DFT results

We ran CCSD(T)//ωB97X-D3(BJ) on the dissociation of CF₃CHF into CF₃CF and H in the gas phase (parent molecule: 1,2,2,2-tetrafluoroethyl radical) (remark: not checked against measurements) and found that its bond dissociation energy at 0 K is 4.06 eV.

When the (20-25)[1-210] symmetric tilt grain boundary in hcp Zr is calculated with r2SCAN (remark: r2SCAN puts another bulk phase lower; may depend on the cell's size), the distance from the center of the largest interstitial hole to the nearest nucleus is 2.27 Å.

We ran rev-vdW-DF2 on the reaction Mo(PhMe)* + O* → Mo* + cyclo[C(CH3)(O)CHCHCHCHCH]* on Mo(110) (remark: this method puts whole depositions too far uphill) and found that its reaction energy for separately adsorbed reactants and products is 1.76 eV.

We ran r2SCAN on interstitial O in amorphous In-Ga-Zn-O with an In:Ga:Zn atomic ratio of 1:3:6 (at a site where it rests at charge 0 as a peroxide ion, with O bonded to Ga at 1.95 Å, Zn at 2.00 Å, Zn at 2.23 Å, and O bonded to In at 2.31 Å, In at 2.36 Å) (remark: a learned potential made the glass; not checked against measurements, and a related check on crystals missed; a single hole may be bound too weakly; one site in one model; includes a lasting rearrangement of the glass) and found that its correlation energy U including structural relaxation is -0.29 eV.